First-principles data

Task: estimate the r2SCAN+rVV10 result for cubic rocksalt (B1) AlN with calcium and tantalum substituting 4.17% and 2.08% of the cations, respectively (stress-free, one quasi-random Al45Ca2TaN48 cell).
Answer: mean Bader charge of Al 2.54 e, mean Bader charge of Ta 2.68 e, mean Bader charge of Ca 1.36 e and mean Bader charge of N -2.49 e

Q: What does r2SCAN+rVV10 give for layered hexagonal AlN doped with 8.33 cat% Gd, held flat (clamped to the wurtzite phase's (0001) plane at -1% biaxial strain, one quasi-random Al44Gd4N48 cell)?
A: The mean Bader charge of Al is 2.52 e, the mean Bader charge of Gd is 1.83 e and the mean Bader charge of N is -2.46 e.